First-principles data

Formula  Space group  Case  Theory  Remark  Result
AgInGeS4  I-4  -  GGA-PBEsol  doubtful  hole mass (harmonic mean over directions) 1.040 m_e
orthorhombic La₂TiGeO₇  Cmc2₁, no. 36  +1.5% [001]/[100] shear strain  r²SCAN  doubtful  hole mass (harmonic mean over directions) 4.528 m_e
trigonal GeGaPSe  P3m1, no. 156  -  r2SCAN+D3(BJ)  -  hole mass (harmonic mean over directions) 0.255 m_e; shear modulus (Hill average) 24.30 GPa; Young's modulus (Hill average) 59.71 GPa; elastic constant C11 132.3 GPa; elastic constant C12 28.66 GPa
In3AlGa2P3Sb3  P31m  -  LAK  -  hole mass (harmonic mean over directions) 0.186 m_e
γ-Ge3N4  Fd-3m  -1.6% biaxial strain in the (110) plane  r²SCAN  -  hole mass (harmonic mean over directions) 0.876 m_e; median energy of the optical transitions 8.691 eV; energy relative to the unstrained cell 10.18 meV/atom; mean in-plane stress, positive in tension -10.02 GPa
orthorhombic ordered Mo₀.₂₅W₀.₇₅Te₂  Imm2, no. 44  +2% biaxial (010) strain at constant perpendicular cell length  rev-vdW-DF2  doubtful  hole mass (harmonic mean over directions) 1.240 m_e
NaCdPS4  I-4  -  TPSS  -  hole mass (harmonic mean over directions) 1.735 m_e
cubic Cs₂NaCoC₆N₆  Fm-3m, no. 225  -  GLLB-SC  -  hole mass (harmonic mean over directions) 5.672 m_e
Rh4Sb4SeS3  R3  -  SCAN+rVV10  -  hole mass (harmonic mean over directions) 0.379 m_e
orthorhombic CSe₂  Pbcn, no. 60  -  BEEF-vdW  -  hole mass (harmonic mean over directions) 1.286 m_e
γ-Ba₄Ta₂O₉  P6₃/m, no. 176  -  LDA  doubtful  hole mass (harmonic mean over directions) 7.321 m_e
CBrN  Imm2  -  EV93  -  hole mass (harmonic mean over directions) 1.764 m_e
triclinic Ga₂TeSe₂  P1, no. 1  (001) biaxial strain, ε = +1.2%  GLLB-SC  -  hole mass (harmonic mean over directions) 0.387 m_e
orthorhombic BiNS₂F₆  Cmmm, no. 65  +2.25% [100]/[010] shear strain  r2SCAN+D3(BJ)  doubtful  hole mass (harmonic mean over directions) 1.155 m_e
rhombohedral SrPbCl₆  R-3m, no. 166  at the lattice parameters of SrPtCl₆  r2SCAN+rVV10  doubtful  hole mass (harmonic mean over directions) 0.592 m_e
monoclinic C₃₁H₁₉N₃  Cc, no. 9  P = 4.5 GPa  LDA  -  hole mass (harmonic mean over directions) 2.317 m_e
cubic CsPbCl3  Pm-3m  -  LDA  -  hole mass (harmonic mean over directions) 0.122 m_e
monoclinic Rb₂SrSn₂Te₄  C2/m, no. 12  -  r²SCAN  -  hole mass (harmonic mean over directions) 0.650 m_e
monoclinic SiC₂O₄  C2/c, no. 15  -  LDA  -  hole mass (harmonic mean over directions) 3.198 m_e
monoclinic ordered Cd₀.₂₅Hg₀.₂₅Zn₀.₅Te  Pm, no. 6  -  GGA-PBEsol  -  hole mass (harmonic mean over directions) 0.106 m_e
monoclinic C₃₀H₁₈  P2₁/c, no. 14  P = 6 GPa  MS1  doubtful  hole mass (harmonic mean over directions) 0.758 m_e
triclinic C₈H₅ClN₄  P-1, no. 2  +1% biaxial (001) strain at constant perpendicular cell length  r2SCAN+D3(BJ)  doubtful: a control may not isolate what it is meant to, or may not be quite as described  hole mass (harmonic mean over directions) 2.191 m_e
rhombohedral CsOsF₆  R-3m, no. 166  -  GGA-PBEsol  doubtful  hole mass (harmonic mean over directions) 8.928 m_e
monoclinic InAl₂BN₄  Cm, no. 8  -  GGA-PBEsol  -  hole mass (harmonic mean over directions) 0.770 m_e